Simulation summary

## four-layer hexagonal BaO₃Ru, substitutional Ca impurity at the Ba site (site 1 of 2), 1 in 8
BEEF-vdW results
density of states within about 0.4 eV of the Fermi energy: 0.627 states/eV per atom

## Br₃LiSn in Cmc2₁, orthorhombic
vdW-DF2 results
electron band mass: 0.90 m₀

## TaTe₂, sheet
r2SCAN meta-GGA results
electron work function: 5.0 eV

## Pt₂Te in P6₃/mmc, hexagonal
r2SCAN meta-GGA results
lattice parameter along the a axis: 3.912 Å
cell parameter along the c axis: 8.850 Å
theoretical density: 14.66 g/cm^3
mean nearest-neighbour distance: 2.692 Å
shortest interatomic distance: 2.692 Å